Calculated properties

Rb2PaF7 (10-1) (C2/c, no. 15), F termination above Rb by DFT-r2SCAN -> mean tensile surface stress (τ_11 + τ_22)/2 0.1 N/m
CuAu-I-type MnPt (100), a half layer of Mn termination above Pt by DFT-r2SCAN -> mean tensile surface stress (τ_11 + τ_22)/2 1.8 N/m
MoP (P-6m2), (0001) surface, ending in half a plane of P over Mo by DFT-r2SCAN -> mean tensile surface stress (τ_11 + τ_22)/2 4.0 N/m
UH12C8O6 (011) (P-1, no. 2), H termination above C and 2 H by r²SCAN+rVV10 -> mean tensile surface stress (τ_11 + τ_22)/2 0.0 N/m
Nd5Ga3 (101) (I4/mcm, no. 140), a half layer of Nd termination above Nd and Ga by DFT-r2SCAN -> mean tensile surface stress (τ_11 + τ_22)/2 0.8 N/m
YAuIn (10-10) (P-62m, no. 189), a half layer of YAuIn termination above In by DFT-r2SCAN -> mean tensile surface stress (τ_11 + τ_22)/2 1.1 N/m
AgTe2Se4 (010) (P-1, no. 2), a half layer of Te termination above Se by r²SCAN+rVV10 -> mean tensile surface stress (τ_11 + τ_22)/2 0.6 N/m
ZnC2O4 (010) (P21/c, no. 14), 2 O termination above C by DFT-r2SCAN -> mean tensile surface stress (τ_11 + τ_22)/2 0.5 N/m
SmIrSb (001) (Pnma, no. 62), IrSb termination above Sm by DFT-r2SCAN -> mean tensile surface stress (τ_11 + τ_22)/2 1.8 N/m
Y3Ni4B4C3 (I4/mmm), (101) surface, ending in half a plane of Y over Ni, B, C and Y by DFT-r2SCAN -> mean tensile surface stress (τ_11 + τ_22)/2 0.7 N/m
MgZn3 (01-12) (R-3m, no. 166), 3 Zn termination above Mg by DFT-r2SCAN -> mean tensile surface stress (τ_11 + τ_22)/2 2.1 N/m
Rh2As (Fm-3m), (100) surface, ending in half a plane of As over 2 Rh by DFT-r2SCAN -> mean tensile surface stress (τ_11 + τ_22)/2 1.0 N/m
LuGa2 (011) (Imma, no. 74), Ga termination above Ga and Lu by DFT-r2SCAN -> mean tensile surface stress (τ_11 + τ_22)/2 0.8 N/m
ScRh2Ge (101) (I4/mmm, no. 139), a half layer of Ge termination above Rh by DFT-r2SCAN -> mean tensile surface stress (τ_11 + τ_22)/2 0.9 N/m
SO3 (100) (P21/c, no. 14), 2 O termination above S by r²SCAN+rVV10 -> mean tensile surface stress (τ_11 + τ_22)/2 0.0 N/m
Sc6C2NS3 (131) (C2/m, no. 12), 3 Sc termination above C2NS3 by DFT-r2SCAN -> mean tensile surface stress (τ_11 + τ_22)/2 2.4 N/m
Mg2Ni3Si Laves phase (01-12), a half layer of NiSi termination above Mg by DFT-r2SCAN -> mean tensile surface stress (τ_11 + τ_22)/2 1.5 N/m
BaAl2Si2 (001) (I4/mmm, no. 139), a half layer of Ba termination above Si by DFT-r2SCAN -> mean tensile surface stress (τ_11 + τ_22)/2 0.3 N/m
YZr4N4 (I4/m), (110) surface, ending in half a plane of Y over ZrN by DFT-r2SCAN -> mean tensile surface stress (τ_11 + τ_22)/2 2.1 N/m
PrRhSi2 (010) (Cmcm, no. 63), Si termination above Pr by DFT-r2SCAN -> mean tensile surface stress (τ_11 + τ_22)/2 0.1 N/m
SrTi2O5 (001) (Cmcm, no. 63), a half layer of SrO termination above O by DFT-r2SCAN -> mean tensile surface stress (τ_11 + τ_22)/2 -0.4 N/m
Sc2Ni2In (P4/mbm), (100) surface, ending in Sc over Ni by DFT-r2SCAN -> mean tensile surface stress (τ_11 + τ_22)/2 0.6 N/m
GdCd2 (10-11) (P6/mmm, no. 191), Cd termination above Gd by DFT-r2SCAN -> mean tensile surface stress (τ_11 + τ_22)/2 0.6 N/m
TiTaO4 (110) (I41md, no. 109), 2 O termination above TiTa by r²SCAN+U -> mean tensile surface stress (τ_11 + τ_22)/2 0.7 N/m
CaHf4S8 (0001) (R-3m, no. 166), a half layer of Ca termination above 4 S by DFT-r2SCAN -> mean tensile surface stress (τ_11 + τ_22)/2 -0.2 N/m
Ti6Ga2O (Fm-3m), (111) surface, ending in half a plane of O over Ti3Ga by DFT-r2SCAN -> mean tensile surface stress (τ_11 + τ_22)/2 1.1 N/m
LiEuSb (Pnma), (101) surface, ending in Li over Sb by r²SCAN+rVV10 -> mean tensile surface stress (τ_11 + τ_22)/2 0.3 N/m
Cu2FeSiSe4 (001) (I-42m, no. 121), a half layer of Cu termination above 2 Se by DFT-r2SCAN -> mean tensile surface stress (τ_11 + τ_22)/2 0.0 N/m
Sb2S3 (011) (P21/m, no. 11), 2 Sb termination above S by r²SCAN+rVV10 -> mean tensile surface stress (τ_11 + τ_22)/2 -0.1 N/m
VAs2 (10-1) (C2/m, no. 12), As termination above As and V by DFT-r2SCAN -> mean tensile surface stress (τ_11 + τ_22)/2 1.9 N/m
Zn3N2 (Ia-3), (111) surface, ending in 3 Zn over 6 Zn, 3 Zn and 6 N by DFT-r2SCAN -> mean tensile surface stress (τ_11 + τ_22)/2 1.2 N/m
BiIrO4 (001) (P21/c, no. 14), O termination above Bi by DFT-r2SCAN -> mean tensile surface stress (τ_11 + τ_22)/2 0.2 N/m